DFT results

Formula & Case & Theory & Remark & Infrared intensity (per cell, field normal to the surface) [km/mol] \\
\hline
α-cristobalite SiO2(101) slab bearing 4.9 single silanols (≡Si-OH) per square nanometer of surface & band of the symmetric B-O stretch of OH bonded to B (mixed with the Si-O stretch of O bonded to B and Si; motion of the slab's own bonds; one mode per cell) at the reacting site before the step B-O-H* + Hf(NMe2)4 → B-O-Hf(NMe2)3* + HNMe2 (earlier: BCl3 binds at O-H and loses Cl as HCl, then H2O replaces the grafted group's Cl with OH, releasing HCl (twice)), cell area 1.6 nm² & r2SCAN+rVV10 & not checked against measurements; less sure, as it couples to atoms that were held & 7.6 \\